Simulation summary

Within DFT (r2SCAN), AuBe5-type ZrNi$_{5}$ (F$\bar{4}$3m) is found to have a 450 nm reflectance of 52 %, a 550 nm reflectance of 58 %, a 633 nm reflectance of 66 % and a 650 nm reflectance of 66 %.
Within DFT (r2SCAN), Ca2MgPt3Ga4 (P-4m2) is found to have a 450 nm reflectance of 55 %, a 550 nm reflectance of 68 %, a 633 nm reflectance of 71 % and a 650 nm reflectance of 71 %.
intermetallic TiVMnCo (P4mm) was studied in DFT (r2SCAN), where its 450 nm reflectance equals 60 %, its 550 nm reflectance equals 60 %, its 633 nm reflectance equals 60 % and its 650 nm reflectance equals 59 %.
intermetallic ScNi$_{2}$Zn$_{2}$ (C2/m) was studied in DFT (r2SCAN), where its 450 nm reflectance equals 49 %, its 550 nm reflectance equals 52 %, its 633 nm reflectance equals 55 % and its 650 nm reflectance equals 55 %.
Within DFT (r2SCAN), Ca$_{4}$Al$_{3}$Si (calcium aluminum silicide) (Pmm2) is found to have a 450 nm reflectance of 43 %, a 550 nm reflectance of 46 %, a 633 nm reflectance of 58 % and a 650 nm reflectance of 56 %.
Within DFT (r2SCAN), intermetallic Fe$_{3}$Zn$_{4}$ (I4/mmm) is found to have a 450 nm reflectance of 49 %, a 550 nm reflectance of 56 %, a 633 nm reflectance of 60 % and a 650 nm reflectance of 61 %.
Within DFT (r2SCAN), HfPd$_{5}$Ge (hafnium palladium germanide) (P4/mmm) is found to have a 450 nm reflectance of 60 %, a 550 nm reflectance of 60 %, a 633 nm reflectance of 59 % and a 650 nm reflectance of 59 %.
intermetallic Zr$_{2}$TiCu (P4/mmm) was studied in DFT (r2SCAN), where its 450 nm reflectance equals 53 %, its 550 nm reflectance equals 61 %, its 633 nm reflectance equals 69 % and its 650 nm reflectance equals 70 %.
Within DFT (r2SCAN), intermetallic Mg$_{2}$AgGa$_{2}$ (C2/m) is found to have a 450 nm reflectance of 73 %, a 550 nm reflectance of 68 %, a 633 nm reflectance of 64 % and a 650 nm reflectance of 64 %.
Within DFT (r2SCAN), Sr$_{2}$Eu(AsO$_{4}$)$_{2}$ (R$\bar{3}$m) is found to have a 450 nm reflectance of 10 %, a 550 nm reflectance of 10 %, a 633 nm reflectance of 9 % and a 650 nm reflectance of 9 %.
Within DFT (r2SCAN), YScInAl (P4mm) is found to have a 450 nm reflectance of 57 %, a 550 nm reflectance of 59 %, a 633 nm reflectance of 58 % and a 650 nm reflectance of 58 %.
Within DFT (r2SCAN), intermetallic MgAu$_{4}$ZnAl$_{2}$ (R$\bar{3}$m) is found to have a 450 nm reflectance of 82 %, a 550 nm reflectance of 77 %, a 633 nm reflectance of 76 % and a 650 nm reflectance of 76 %.
Within DFT (r2SCAN), intermetallic ZrCoRhGa (F$\bar{4}$3m) is found to have a 450 nm reflectance of 48 %, a 550 nm reflectance of 47 %, a 633 nm reflectance of 44 % and a 650 nm reflectance of 44 %.
Within r²SCAN+rVV10, LaTe2 (P4/nmm) is found to have a 450 nm reflectance of 33 %, a 550 nm reflectance of 26 %, a 633 nm reflectance of 25 % and a 650 nm reflectance of 24 %.
Within DFT (r2SCAN), intermetallic YNi$_{3}$Al$_{9}$ (R32) is found to have a 450 nm reflectance of 56 %, a 550 nm reflectance of 52 %, a 633 nm reflectance of 49 % and a 650 nm reflectance of 49 %.
Within DFT (r2SCAN), Ca$_{2}$Au$_{7}$Ge (calcium gold germanide) (P$\bar{4}$m2) is found to have a 450 nm reflectance of 43 %, a 550 nm reflectance of 53 %, a 633 nm reflectance of 66 % and a 650 nm reflectance of 67 %.
Within DFT (r2SCAN), intermetallic Ti$_{2}$CoNi (P4/mmm) is found to have a 450 nm reflectance of 52 %, a 550 nm reflectance of 44 %, a 633 nm reflectance of 39 % and a 650 nm reflectance of 39 %.
Pd$_{7}$InSb$_{2}$P$_{2}$ (I4/mmm) was studied in DFT (r2SCAN), where its 450 nm reflectance equals 64 %, its 550 nm reflectance equals 67 %, its 633 nm reflectance equals 69 % and its 650 nm reflectance equals 70 %.
Within DFT (r2SCAN), HfZr$_{5}$C$_{4}$ (hafnium zirconium carbide) (C2/m) is found to have a 450 nm reflectance of 39 %, a 550 nm reflectance of 39 %, a 633 nm reflectance of 47 % and a 650 nm reflectance of 49 %.
intermetallic Cu$_{5}$Sn (C2/m) was studied in DFT (r2SCAN), where its 450 nm reflectance equals 59 %, its 550 nm reflectance equals 59 %, its 633 nm reflectance equals 64 % and its 650 nm reflectance equals 67 %.
Within DFT (r2SCAN), intermetallic TmNiIn (P$\bar{6}$2m) is found to have a 450 nm reflectance of 47 %, a 550 nm reflectance of 52 %, a 633 nm reflectance of 50 % and a 650 nm reflectance of 50 %.
Within DFT (r2SCAN), intermetallic CaPd$_{4}$In$_{6}$ (I$\bar{4}$2m) is found to have a 450 nm reflectance of 59 %, a 550 nm reflectance of 59 %, a 633 nm reflectance of 54 % and a 650 nm reflectance of 54 %.
YRuIr$_{2}$B (yttrium ruthenium iridium boride) (P4/mmm) was studied in DFT (r2SCAN), where its 450 nm reflectance equals 51 %, its 550 nm reflectance equals 49 %, its 633 nm reflectance equals 44 % and its 650 nm reflectance equals 44 %.
Within DFT (r2SCAN), intermetallic Hf$_{4}$Ru$_{5}$Sn (P4/mmm) is found to have a 450 nm reflectance of 48 %, a 550 nm reflectance of 46 %, a 633 nm reflectance of 50 % and a 650 nm reflectance of 50 %.